{"formula": "bare α-Al₂O₃ (0001) substrate", "case": "surface Al atom (bonded to 3 O, and to O of the adsorbate; 0.3 Å above the adsorbate-free surface's top heavy atom; one of 3 alike) beside intact adsorbed Ti(OMe)4, θ = 0.73 nm⁻²", "xc": "r²SCAN+rVV10", "distance from Al to its nearest bonded O neighbour [Å]": 1.71, "max. Al-O bond distance [Å]": 1.78, "surface–adsorbate Al–O bond length [Å]": 1.81}